First-principles data

We ran r²SCAN on CeRhSi3 in I4mm and found that its average volume per atom is 17.5 Å^3/atom. We ran r²SCAN on CoCu2 in Cmcm and found that its average volume per atom is 11.3 Å^3/atom. When FrRbAu2 in Amm2 is calculated with r²SCAN, the average volume per atom is 38.9 Å^3/atom. We ran r²SCAN+U on Zn3Fe3(AsO4)4 in P2_1/c and found that its average volume per atom is 12.6 Å^3/atom. We ran r²SCAN+U+rVV10 on Cs2CoBr2F2 in C2/m and found that its average volume per atom is 26.9 Å^3/atom. We ran r²SCAN+rVV10 on CsGeSb in P3m1 and found that its average volume per atom is 35.4 Å^3/atom. When Ba2Mn5Ge4 in C2/m is calculated with r²SCAN, the average volume per atom is 22.6 Å^3/atom. When MgVSi2O6 in C2/c is calculated with r²SCAN+U, the average volume per atom is 11.1 Å^3/atom. We ran r²SCAN on Ni3PdAl4 in P4/mmm and found that its average volume per atom is 12.4 Å^3/atom. We ran r²SCAN+rVV10 on RhSe6Cl3 in R-3c and found that its average volume per atom is 23.5 Å^3/atom. We ran r²SCAN on Ba6CuAg3 in P2_1/m and found that its average volume per atom is 42.6 Å^3/atom. We ran r²SCAN on Sr3GaHO4 in I4/mcm and found that its average volume per atom is 14.4 Å^3/atom. When CaCuO2 in Cmmm is calculated with r²SCAN, the average volume per atom is 12.0 Å^3/atom. When BaPdGa in P2_13 is calculated with r²SCAN, the average volume per atom is 27.3 Å^3/atom. When Pd7SnP2Te2 in I4/mmm is calculated with r²SCAN, the average volume per atom is 18.6 Å^3/atom. When NbSiSb in P4/nmm is calculated with r²SCAN, the average volume per atom is 18.3 Å^3/atom.